DFT results

compound	space group	theory	result
SrCoAl4	Pmma, #51	r2SCAN	magnitude of the Co quadrupole coupling constant 12.0 MHz; highest NQR transition frequency for Co 2.41 MHz
CoNiGe	Pnma, #62	r2SCAN	electric field gradient (EFG) V_zz at cobalt nuclei 2.83 ×10²¹ V/m²; electric field gradient asymmetry η at the cobalt nucleus 0.86; magnitude of the Co quadrupole coupling constant 28.8 MHz; highest NQR transition frequency for Co 5.68 MHz; electric field gradient (EFG) V_zz at nickel nuclei -1.96 ×10²¹ V/m²; electric field gradient asymmetry η at the nickel nucleus 0.85